First-principles data

ScZn2Se3F [P-6m2] / hybrid DFT (HSE06) / calculated energy band gap 1.8 eV
Al₂B₃GaN₆ [No. 38] / DFT-LDA (remark: doubtful: it includes the strain energy of another functional's geometry) / ΔE_f -1.1 eV/atom